DFT results

We ran r2SCAN on cubic Ta3Mo3ReOs in Ia-3 (along: 1 0 0) and found that its σ_ideal for tension along a cube edge is 41.4 GPa and its ε at σ_max in tension is 32 %.